Computed values

magnesium cobalt germanide (MgCoGe) (P4/nmm, #129), (0 0 1) surface, slab: large by r2SCAN meta-GGA -> adsorption energy E_ads of C at the r2SCAN level 3.55 eV, adsorption energy of CH3 calculated with the r²SCAN functional 0.70 eV, difference in adsorption energy (C minus CH3) at the r2SCAN level 2.85 eV
Cs2Lu2Ti3O10 (C2/c) by r2SCAN+U+rVV10 -> volume per atom 13.8 Å³ per atom